DFT results

crystal, case, functional, remark, result
amorphous HfO₂ film surface with an areal OH density of 6.7/nm², "reaction [C6H6N]* + HfCpCl3 → Cl* + [C6H6N]Hf(C5H5)Cl2 (HfCpCl3 = trichloro(cyclopentadienyl)hafnium) at a full inhibitor layer of aniline (bound by aniline + OH* → C6H6N* + H2O; 4.2 per nm²), 1.19 nm² surface unit cell, gas-phase pressure of 10 Pa", transition-state theory on HSE06-D3(BJ)//r2SCAN+rVV10, not checked against measurements; one patch of a glass that a learned potential made; with estimated vibrations, "Arrhenius Ea of the reaction from the adsorbed state at 250 °C 1.40 eV; log10(k/s⁻¹) from the adsorbed state at 250 °C -2.3; base-10 logarithm of the reverse rate coefficient in s⁻¹ at 250 °C -2.4; activation energy from the local Arrhenius slope for gaseous product desorption at 250 °C 0.91 eV; log10(k_des/s⁻¹) of the gaseous product at 250 °C 11.3; base-10 logarithm of the reactive sticking coefficient, 250 °C -14.3"
bare (111) face of copper, "reaction AlEt3 → C6H14Al* + H* (by C-H scission; AlEt3 = triethylaluminium) at a full inhibitor layer of aniline (bound by aniline → C6H6N* + ½ H2; 5.4 per nm²), 1.48 nm² surface unit cell, gas-phase pressure of 10 Pa", transition-state theory on optB88-vdW//r2SCAN+rVV10, "not checked against measurements; from a constrained structure, not a true saddle; with estimated vibrations", "Arrhenius Ea of the reaction from the adsorbed state at 250 °C 4.20 eV; log10(k/s⁻¹) from the adsorbed state at 250 °C -28.0; base-10 logarithm of the reactive sticking coefficient, 250 °C -39.8"
bare TiN(100) surface, "reaction MoO2Cl2 → MoO2Cl* + Cl* at a full inhibitor layer of hexafluoroacetylacetone (enol) (bound by Hhfac → C5HO2F6* + ½ H2; 2.8 per nm²), 1.78 nm² surface unit cell, gas-phase pressure of 10 Pa", transition-state theory on r2SCAN+rVV10, "not checked against measurements; from a constrained structure, not a true saddle; its electronic state is in doubt; the top may be a constrained point on the way into the layer; with estimated vibrations", "Arrhenius Ea of the reaction from the adsorbed state at 400 °C 1.02 eV; log10(k/s⁻¹) from the adsorbed state at 400 °C 2.9; base-10 logarithm of the reverse rate coefficient in s⁻¹ at 400 °C 8.0; log₁₀ of the forward reaction rate per surface site (s⁻¹) at 400 °C, back reaction ignored -7.4"
"Cu₂O(100) terminated by 5.6 bridging OH per nm² (native Cu oxide model) with the chemisorbed product of MoO₂Br₂ at O-H*, namely O-MoO₂Br*, after HBr is eliminated", "reaction MoO2Br* + H2 → MoHO2* + HBr, 1.43 nm² surface unit cell, gas-phase pressure of 10 Pa", transition-state theory on optB88-vdW//r2SCAN+rVV10, not checked against measurements, "Arrhenius Ea of the reaction from the adsorbed state at 250 °C 1.44 eV; log10(k/s⁻¹) from the adsorbed state at 250 °C -3.8; base-10 logarithm of the reverse rate coefficient in s⁻¹ at 250 °C 9.6; activation energy from the local Arrhenius slope for gaseous product desorption at 250 °C 0.28 eV; log10(k_des/s⁻¹) of the gaseous product at 250 °C 11.8; base-10 logarithm of the reactive sticking coefficient, 250 °C -15.9"
bare (110) face of molybdenum, "reaction Ru(EtCp)(dmpd) → C14H19Ru* + H* (by C-H scission; Ru(EtCp)(dmpd) = (2,4-dimethylpentadienyl)(ethylcyclopentadienyl)ruthenium), 1.12 nm² surface unit cell, gas-phase pressure of 10 Pa", transition-state theory on optB88-vdW//r2SCAN+rVV10, r2SCAN+rVV10 missed its lab check on sticking probabilities; a lower path may exist; crowded by its periodic images; the adsorbed molecule has a nearly broken bond, Arrhenius Ea of the reaction from the adsorbed state at 250 °C 0.78 eV; log10(k/s⁻¹) from the adsorbed state at 250 °C 5.3
α-cristobalite SiO₂(101) surface with 4.9 NH₂ groups per nm², "reaction N-H* + MoOCl4 → N-MoOCl3* + HCl, 1.63 nm² surface unit cell, gas-phase pressure of 10 Pa", transition-state theory on rev-vdW-DF2//r2SCAN+rVV10, "this method missed its lab check on sticking probabilities; the slab has a lower form; the surface is metastable, as it has a lower form", "Arrhenius Ea of the reaction from the adsorbed state at 250 °C 0.66 eV; log10(k/s⁻¹) from the adsorbed state at 250 °C 5.8; base-10 logarithm of the reactive sticking coefficient, 250 °C -2.6"
silicon (100)-(2×1) surface in which every dimer carries one NH₂ group and one hydrogen atom (NH₂ always on the same side of the row), "reaction [C4H9S]* + HfCl4 → Cl* + [C4H9S]HfCl3 at a full inhibitor layer of butanethiol (bound by BuSH + NH2* → C4H9S* + NH3; 3.4 per nm²), 1.18 nm² surface unit cell, gas-phase pressure of 10 Pa", transition-state theory on r2SCAN+rVV10, not checked against measurements; an unconfirmed saddle; with estimated vibrations, "Arrhenius Ea of the reaction from the adsorbed state at 250 °C 1.44 eV; log10(ν / s⁻¹) of the reaction out of the adsorbed state at 250 °C 13.1; log10(k/s⁻¹) from the adsorbed state at 250 °C -0.8; base-10 logarithm of the reverse rate coefficient in s⁻¹ at 250 °C 6.7; base-10 logarithm of the reactive sticking coefficient, 250 °C -9.8"
"hydroxylated monoclinic ZrO2(-111), with 4.5 bridging OH per nm², carrying the product of O-H* + MoCp2H2 → O-MoH2(C5H5)* + CpH", "reaction MoH2(C5H5)* + H2 → MoH3(C5H5)* + H* (with that H on an atom that held the fragment), 1.33 nm² surface unit cell, gas-phase pressure of 10 Pa", transition-state theory on rev-vdW-DF2//r2SCAN+rVV10, "not checked against measurements; a higher saddle may lie on the way; an unconfirmed saddle; from a constrained structure, not a true saddle", "Arrhenius Ea of the reaction from the adsorbed state at 250 °C 0.66 eV; log10(k/s⁻¹) from the adsorbed state at 250 °C 4.8; base-10 logarithm of the reverse rate coefficient in s⁻¹ at 250 °C 4.2; log₁₀ of the forward reaction rate per surface site (s⁻¹) at 250 °C, back reaction ignored -3.4"
amorphous Si₃N₄ with surface densities of 4.3 NH₂ and 4.3 NH per nm², "reaction N-H* + HfCp(NMe2)3 → N-Hf(C5H5)(NMe2)2* + HNMe2 (HfCp(NMe2)3 = (cyclopentadienyl)tris(dimethylamido)hafnium), 1.16 nm² surface unit cell, gas-phase pressure of 10 Pa", transition-state theory on optB88-vdW//r2SCAN+rVV10, "r2SCAN+rVV10 missed its lab check on sticking probabilities; a lower, reacted state exists; its edge-sharing tetrahedra may be unusually reactive; one patch of a glass that a learned potential made; the slab has a lower form", "Arrhenius Ea of the reaction from the adsorbed state at 250 °C 0.57 eV; log10(k/s⁻¹) from the adsorbed state at 250 °C 5.6; base-10 logarithm of the reverse rate coefficient in s⁻¹ at 250 °C 10.1; base-10 logarithm of the reactive sticking coefficient, 250 °C -2.4"
wurtzite CoO(0001) with 5.7 bridging OH per nm² (a model of cobalt's native oxide), "reaction [C2H5O]* + Hf(NMe2)4 → NMe2* + [C2H5O]Hf(NMe2)3 (Hf(NMe2)4 = tetrakis(dimethylamido)hafnium) at a full inhibitor layer of ethanol (bound by EtOH + OH* → C2H5O* + H2O; 5.7 per nm²), less one molecule per cell,, 1.40 nm² cell, gas at 10 Pa", transition-state theory on rev-vdW-DF2//r2SCAN+rVV10, "not checked against measurements; from a constrained structure, not a true saddle; this method nearly closes the oxide's gap; with estimated vibrations", "Arrhenius Ea of the reaction from the adsorbed state at 250 °C 1.30 eV; log10(k/s⁻¹) from the adsorbed state at 250 °C -2.6; base-10 logarithm of the reactive sticking coefficient, 250 °C -17.4"
"amorphous Al2O3 with 7.2 OH per nm², carrying the product of O-H* + MoCp2H2 → O-MoH2(C5H5)* + CpH", "reaction MoH2(C5H5)* + H2 → MoH3* + CpH, 1.11 nm² surface unit cell, gas-phase pressure of 10 Pa", transition-state theory on optB88-vdW//r2SCAN+rVV10, not checked against measurements; a lower path may exist; a spin crossing wasn't calculated; one patch of a glass that a learned potential made; the slab has a lower form, "Arrhenius Ea of the reaction from the adsorbed state at 250 °C 1.38 eV; log10(k/s⁻¹) from the adsorbed state at 250 °C -3.4; base-10 logarithm of the reverse rate coefficient in s⁻¹ at 250 °C 6.2; log₁₀ of the forward reaction rate per surface site (s⁻¹) at 250 °C, back reaction ignored -10.6"
bare Co(0001), "reaction [C4H9O3P]H* + Hf(NMe2)4 → [C4H9O3P]Hf(NMe2)3* + HNMe2 (Hf(NMe2)4 = tetrakis(dimethylamido)hafnium) at a full inhibitor layer of butylphosphonic acid (bound by BuPO3H2 → PC4H10O3* + ½ H2; 5.4 per nm²), less one molecule per cell,, 1.47 nm² cell, gas at 10 Pa", transition-state theory on r2SCAN+rVV10, not checked against measurements; an unconfirmed saddle; with estimated vibrations, "Arrhenius Ea of the reaction from the adsorbed state at 250 °C 1.52 eV; log10(ν / s⁻¹) of the reaction out of the adsorbed state at 250 °C 9.9; log10(k/s⁻¹) from the adsorbed state at 250 °C -4.8; base-10 logarithm of the reverse rate coefficient in s⁻¹ at 250 °C 10.0; base-10 logarithm of the reactive sticking coefficient, 250 °C -19.1"
bare (110) face of tungsten, "reaction C3H7O* + H2O → iPrOH + OH* at a full inhibitor layer of isopropanol (bound by iPrOH → C3H7O* + ½ H2; 4.0 per nm²), 1.48 nm² surface unit cell, gas-phase pressure of 10 Pa", transition-state theory on optB88-vdW//r2SCAN+rVV10, r2SCAN+rVV10 missed its lab check on layers' densities and losses; includes a rearrangement of the surface; the top comes before the co-reactant splits, Arrhenius Ea of the reaction from the adsorbed state at 250 °C 0.19 eV; log10(k/s⁻¹) from the adsorbed state at 250 °C 10.2
bare (0001) face of ruthenium, "reaction Ru(tmm)(CO)3 → C7H5O3Ru* + H* (by C-H scission; Ru(tmm)(CO)3 = tricarbonyl(trimethylenemethane)ruthenium) at a full inhibitor layer of butyltrihydroxysilane (bound by Si(nBu)(OH)3 → SiC4H11O3* + ½ H2; 5.1 per nm²), 1.57 nm² surface unit cell, gas-phase pressure of 10 Pa", transition-state theory on rev-vdW-DF2//r2SCAN+rVV10, "not checked against measurements; from a constrained structure, not a true saddle; the inhibitors move aside, over an unknown barrier; with estimated vibrations", "Arrhenius Ea of the reaction from the adsorbed state at 250 °C 4.08 eV; log10(k/s⁻¹) from the adsorbed state at 250 °C -26.9; base-10 logarithm of the reactive sticking coefficient, 250 °C -42.4"
amorphous InGaZnO4 with 6.9 OH per nm², "reaction O-H* + Hf(MeCp)2Me(OMe) → O-Hf(MeCp)2Me* + MeOH (Hf(MeCp)2Me(OMe) = methoxo(methyl)bis(methylcyclopentadienyl)hafnium), 1.16 nm² cell, gas at 10 Pa", transition-state theory on r2SCAN+rVV10, this method missed its lab check on sticking probabilities; one patch of a glass that a learned potential made; the slab has a lower form; with estimated vibrations, "Arrhenius Ea of the reaction from the adsorbed state at 250 °C 0.48 eV; log10(ν / s⁻¹) of the reaction out of the adsorbed state at 250 °C 13.7; log10(k/s⁻¹) from the adsorbed state at 250 °C 9.0; base-10 logarithm of the reverse rate coefficient in s⁻¹ at 250 °C 4.7; base-10 logarithm of the reactive sticking coefficient, 250 °C 0.0"
pristine C54-TiSi₂(001), "reaction Ru(acac)3 → C15H20O6Ru* + H* (by C-H scission; Ru(acac)3 = tris(acetylacetonato)ruthenium), 1.57 nm² surface unit cell, gas-phase pressure of 10 Pa", transition-state theory on optB88-vdW//r2SCAN+rVV10, r2SCAN+rVV10 missed its lab check on sticking probabilities; crowded by its periodic images; other bonds change too; the adsorbed molecule has a nearly broken bond; the slab has a lower form, Arrhenius Ea of the reaction from the adsorbed state at 250 °C 0.94 eV; log10(k/s⁻¹) from the adsorbed state at 250 °C 3.8
"amorphous WO3 with 4.1 OH per nm² (a model of tungsten's native oxide), carrying the product of Ru(PhEt)(Et-chd) → Ru(PhEt)* + Et-chd", "reaction Ru(PhEt)* + H2 → Ru(H2)* + PhEt, 1.46 nm² surface unit cell, gas-phase pressure of 10 Pa", transition-state theory on HSE06-D3(BJ)//r2SCAN+rVV10, not checked against measurements; a lower path may exist; a spin crossing wasn't calculated; its electronic state is in doubt; one patch of a glass that a learned potential made; the precursor's own reaction is doubtful; the products lie above the transition state; the saddle covers only an earlier part of the step, "Arrhenius Ea of the reaction from the adsorbed state at 250 °C 0.82 eV; log10(k/s⁻¹) from the adsorbed state at 250 °C 4.6; base-10 logarithm of the reactive sticking coefficient, 250 °C -18.5"
"amorphous MoO₃ with an OH density of 4.1 nm⁻², as a model of native Mo oxide", "reaction O-H* + MoCl5 → O-MoCl4* + HCl at a full inhibitor layer of bis(dimethylamino)dimethylsilane (bound by SiMe2(NMe2)2 + H* → SiC4H12N* + C2H7N; 2.0 per nm²), less one molecule per cell,, 1.46 nm² surface unit cell, gas-phase pressure of 10 Pa", transition-state theory on r2SCAN+rVV10, "not checked against measurements; from a constrained structure, not a true saddle; one patch of a glass that a learned potential made; the reference layer relaxed to a lower form; the top may be a constrained point on the way into the layer; with estimated vibrations", "Arrhenius Ea of the reaction from the adsorbed state at 400 °C 0.51 eV; log10(ν / s⁻¹) of the reaction out of the adsorbed state at 400 °C 13.2; log10(k/s⁻¹) from the adsorbed state at 400 °C 9.4; base-10 logarithm of the reverse rate coefficient in s⁻¹ at 400 °C 11.7; base-10 logarithm of the reactive sticking coefficient, 400 °C 0.0"